* GaAlS3 (C2/m), (1 0 0) face, 22.7 Å film: DFT (PBEsol) γ_surf 0.16 J/m^2
* Ga2ScN3 (P63mc), neutral Ga vacancy (site 1 of 2), 48-atom cell: DFT (PBE) mean outward relaxation of the nearest neighbours around the defect 0.228 angstrom, greatest distance moved by any host atom 0.235 angstrom